Calculated properties

DFT (r2SCAN) gives CaSc₂In₉ (P4/mmm) a compression modulus of 55 GPa.
DFT (r2SCAN) gives ZnRuO₄ (P2/c) a compression modulus of 162 GPa.
DFT (r2SCAN) predicts that BaAgCrSe₃ (P2₁/m) has a compression modulus of 51 GPa.
DFT (r2SCAN) gives Y₁₁In₆Si₄ (I4/mmm) a compression modulus of 70 GPa.
DFT (r2SCAN) gives Zr₂PdIn (P4/mmm) a compression modulus of 116 GPa.
DFT (r2SCAN) predicts that HfZr₃Ge₂ (Fmm2) has a compression modulus of 130 GPa.
DFT (r2SCAN) gives TaRhAu (Imm2) a compression modulus of 217 GPa.
DFT (r2SCAN) predicts that U₂Ni₂In (P4/mbm) has a compression modulus of 103 GPa.